Task: estimate the DFT-HSE06 result for the complex formed by a fluorine substitutional on carbon and a vanadium substitutional on silicon in 4H-SiC in P6_3mc (4H polytype, charge +1, spin 3/2, on the hexagonal site of C and the quasi-cubic site of Si, about C1 symmetry, nucleus: V with 3 C at 2.00 to 2.04 Å and 1 F at 2.05 Å, part of the defect and with the most spin) (remark: transition-metal guests' couplings missed their lab check; this charge is never the stable one; a state with opposed spins is lower; the ground state is unsure; the orbital term is left out, and may be large).
Answer: isotropic ⁵¹V hyperfine coupling a -41.1 MHz and axial ⁵¹V hyperfine coupling b (A∥ = a + 2b) 14.1 MHz

Task: estimate the r2SCAN on HSE06 geometries result for the vanadium interstitial in zinc-blende Si0.5Ge0.5 in F-43m (an ordered alloy, charge +2, spin 3/2, about Td symmetry, nucleus: V with 4 Si at 2.51 Å and 6 Ge at 2.81 to 2.82 Å, part of the defect and with the most spin) (remark: transition-metal guests' couplings missed their lab check; the orbital term is left out, and may be large).
Answer: isotropic ⁵¹V hyperfine coupling a -13.0 MHz and axial ⁵¹V hyperfine coupling b (A∥ = a + 2b) 0.00 MHz